Simulation summary

A Sn dopant on an In site in cubic indium aluminum arsenide (InAl3As4) in P-43m (ordered phase of the alloy) was studied in HSE (remark: this method missed its lab check), where its maximum stable charge state equals 1 e.
Within transition-state theory with Eckart tunneling on r2SCAN-D4//ωB97X-D3(BJ), the homogeneous gas-phase protolytic reaction between ReF6 and HI producing ReF5I and HF (remark: the same calculation in ωB97M-V missed its lab check on rates; strong spin-orbit coupling is left out) is found to have a log10 k_HPL at 100 °C (k in cm³/molecule/s) of -27.2, a log10 k_HPL at 200 °C (k in cm³/molecule/s) of -24.3, a log10 k_HPL at 300 °C (k in cm³/molecule/s) of -22.3 and a log10 k_HPL at 400 °C (k in cm³/molecule/s) of -20.9.
Within ωB97M-V/C-PCM//B3LYP-D4, the aqueous reaction HF + Al(OH)2(NH2)(H2O) → NH3 + AlF(OH)2(H2O) (undissociated molecules at 1 mol/L in pure water, no explicit solvent) (remark: checked against only a few measurements) is found to have a G(products) − G(reactants) at 25 °C of -29.3 kJ mol⁻¹.
A C atom (in C4H10N; bonded to 2 H, N and C; one of 2 alike) of the adsorbed product of the step SiH2(NEt2)2 → SiH2(NEt2)* + NEt2* on pristine monoclinic HfO2(-111) (θ = 0.76 nm⁻²) was studied in PBEsol ΔSCF on r2SCAN+rVV10 geometries (remark: not checked against measurements; the product may have lower forms), where its C 1s CLS relative to the free SiH2(NEt2)2 molecule, C bound to 2 H, N and C equals -1.29 eV.
the reaction HF* → F* + H* on Al/Cu-terminated η2-CuAl(001) (axes b < c < a) was studied in r2SCAN+rVV10//rev-vdW-DF2 (remark: not checked against measurements), where its reaction energy E_rxn, non-interacting separate adsorbates equals -1.68 eV.
a free-standing (-111) film of 6 cation layers cut from monoclinic (P21/c) Hf0.5Zr0.5O2 (Hf and Zr in alternate planes, bare, doped with 1 La for Hf and 1 F for O per 44 Å² cell, dopants in the second cation layer) was studied in r2SCAN+rVV10 (remark: not checked against measurements), where its site-averaged lanthanum effective coordination number equals 6.7, its mean La bond distance equals 2.359 Å, its avg. La partial charge (Bader) equals 2.15 e, its mean cation coordination number of F equals 3, its mean F bond distance equals 2.260 Å and its avg. F partial charge (Bader) equals -0.79 e.
A self-supporting film (orientation (111), thickness 1.24 nm) of orthorhombic TiSi2 (titanium disilicide) in Fddd (a<b<c axis convention, 20 atomic layers, both sides ending in Si with the cut 0.28 Å above the next Si layer, ordered layer of adsorbed N (4.4 atoms/nm²) on the top surface, evaluated at 300 K for current along [10-1]) was studied in RPBE on rescaled r2SCAN geometries (remark: not checked against measurements), where its width-normalized ballistic conductance equals 5.58 G₀/nm, its ballistic conductance per unit cross-sectional area equals 0.345 ×10¹⁵ S/m², its ballistic conductance per area normalized to the bulk value equals 0.600 and its ratio of electrical conductivity to that of the bulk for a common constant relaxation time equals 0.288.
Within r²SCAN, a Zn atom (bonded to 4 O; 2.40 Å from the defect) at interstitial H (charge +1; as a hydroxyl; nearest metals Zn at 2.3 Å, Zn at 2.4 Å, Zn at 2.5 Å, Ga at 2.6 Å and In at 2.9 Å) in InGaZnO4 quenched into the amorphous state at 3 K ps⁻¹ (remark: not checked against measurements; a learned potential made the glass; includes a lasting rearrangement of the glass; without the cell's charged background, about 0.2 eV higher per unit of positive charge; with the core hole its sign may differ) is found to have an initial-state ΔBE(Zn 1s) vs. the Zn mean in the defect-free film of 0.17 eV and an initial-state contribution to the Zn 1s binding energy shift, referenced to the same atom with no defect present of -0.38 eV.
Within PBEsol on r2SCAN geometries, an added tungsten atom in amorphous SiOₓ at x = 1.5 (mean of per-cell minimum-energy sites) (remark: not checked against measurements; the glass is a bond-switching model; charge or spin leaves the guest in some cells; inside a band) is found to have a charge-state transition level (3+/2+) referenced to the VBM of -0.94 eV.
the reaction HCOOH* → COOH* + H* on Ir(111) precovered with 1.9 hfac per nm² (1.61 nm² cell, hfac: hexafluoroacetylacetonate) was studied in rev-vdW-DF2 (remark: this method missed its lab check on clean surfaces' barriers; any barrier to entering the layer is left out), where its TS energy vs. gas-phase reactant equals -0.06 eV.
Within r2SCAN ΔSCF on r2SCAN+rVV10 geometries, an O atom (in a molecule with no bond to the surface; bonded to C; one of 6 alike) of intact adsorbed dicobalt hexacarbonyl tert-butylacetylene on (0001) surface of β-Si3N4 with NH2 and NH coverages of 6.0 and 6.0 nm⁻² (θ = 0.67 nm⁻²) (remark: not checked against measurements) is found to have an initial-state part of the O 1s shift (relative to O bonded to C in gaseous CCTBA) of -0.22 eV.
Within B3LYP-D4/C-PCM, Sc–N bond cleavage in ScCl2(H2O)-NHSc(OH)2(H2O) (a cluster model of ScN) by HF together with H3O⁺ in aqueous solution (3 additional explicit water molecules, 1 M preassociated etchant, incoming ligand binds to the metal first) (remark: this method missed its lab check; a structure keeps a stray imaginary mode; rough, as its top isn't a saddle; the metal has fewer neighbors than in many solids, so may react far more easily than its film; the metal may hold too few waters; ωB97M-V's barriers on metals are below measured ones; forms with a further bridge, which can be much lower, were left out) is found to have a free energy rise between the two structures that determine the ωB97M-V barrier (25 °C) of 64.3 kJ mol⁻¹.